Within RPBE on rescaled r2SCAN geometries, an isolated [100] nanowire with a diameter of 1.04 nm, made of TiSi$_2$ (space group Cmcm) (wire stoichiometry Ti$_7$Si$_{14}$, 21 atoms in the 1D unit cell) is found to have a density of states at the Fermi level of 0.408 states/(eV atom).

Within transition-state theory on RPBE with r2SCAN+rVV10's prefactor, a single Nb adatom at an A step (with a square microfacet) of Os(0001) (remark: the same calculation in r2SCAN+rVV10 missed its lab check on barriers; the prefactor is assumed, and may be tenfold off) is found to have a rate per path of descending the step by exchange (25 °C) of 0.012 s⁻¹, a rate per path of descending the step by exchange (100 °C) of 9.4 s⁻¹, a rate per path of descending the step by exchange (250 °C) of 19000 s⁻¹ and a rate per path of descending the step by exchange (400 °C) of 1.2e+06 s⁻¹.

Within r2SCAN+rVV10, a single Co adatom on Ti(0001) under 1.5% of biaxial tension (remark: this method missed its lab check on metal adatoms; the adatom is metastable, as it's lower once it enters or rearranges the surface; functionals disagree on its spin) is found to have an adsorption energy from the free atom (negative if bound) of -4.097 eV.

gaseous RhI4 (name: rhodium tetraiodide) was studied in binary-encounter-Bethe (BEB) theory on Hartree-Fock orbitals with an ωB97M-V threshold (remark: not checked against measurements; its ionization threshold is unsure), where its total electron-impact ionization cross section at 10 eV equals 0.236 Å².

The point defect Pt$_\text{i}$ in zircon-type ZrSiO$_4$ was studied in r2SCAN with HSE06 band edges (remark: a lower state may be missing; a charge may not be stable), where its zero phonon line (electron capture at charge +1) equals 3.53 eV, its relaxation energy (electron capture at charge +1) equals 1.54 eV, its mean phonon energy (electron capture at charge +1) equals 60 meV, its lower bound on the Huang Rhys factor (electron capture at charge +1) equals 25.6, its classical barrier to nonradiative capture (electron capture at charge +1) equals 0.64 eV and its emission width at 300 K (electron capture at charge +1) equals 0.79 eV.

H atom transfer from adsorbed AlH$_2$ to the Al-terminated Ni$_2$Al$_3$(10-11) surface, leaving AlH* was studied in optB88-vdW//rev-vdW-DF2 (remark: this method puts whole depositions too far uphill), where its reaction energy (each species adsorbed separately) equals -0.22 eV.

A free-standing 1.3 nm thick (0001) film of TaN (space group P-6m2) (9 atomic layers, both faces Ta-terminated, with 6.7 H atoms/nm² adsorbed in an ordered layer on the top face, 300 K, current along [1-100]) was studied in PBEsol + non-self-consistent spin-orbit coupling on rescaled r2SCAN geometries (remark: not checked against measurements; a slightly lower magnetic state may exist), where its ballistic conductance per width (Fermi level shifted by -0.2 eV) equals 5.88 G₀/nm, its ballistic conductance per width (Fermi level shifted by -0.1 eV) equals 5.38 G₀/nm, its ballistic conductance per width (Fermi level shifted by +0.1 eV) equals 4.52 G₀/nm and its ballistic conductance per width (Fermi level shifted by +0.2 eV) equals 4.44 G₀/nm.

The recoil ejection of Hf from the surface of hydroxylated monoclinic HfO2(001), with 7.6 bridging OH per nm², then modified (OH replaced by F: 0.9 per nm²) (kick along the outward normal to the Hf atom, which has 5 Hf-O and 1 Hf-F bonds to the surface and lies 1.75 Å below the highest atom, 1.06 nm² cell at 0 K, one trajectory after a recoil of 17.22 eV, the departing fragment being the kicked atoms with any ligands that hung on them, less any that have broken away) was studied in r2SCAN molecular dynamics (remark: may be off, as the trajectory didn't conserve energy well), where its magnetic moment within the departing fragment's atomic spheres (at 13.3 fs) equals 0.00 μB, its magnetic moment within the departing fragment's atomic spheres (at 25.3 fs) equals 0.00 μB, its magnetic moment within the departing fragment's atomic spheres (at 40.3 fs) equals 0.00 μB, its magnetic moment within the departing fragment's atomic spheres (at 58.3 fs) equals 0.00 μB, its magnetic moment within the departing fragment's atomic spheres (at 77.8 fs) equals 0.00 μB and its magnetic moment within the departing fragment's atomic spheres (at 103.3 fs) equals 0.00 μB.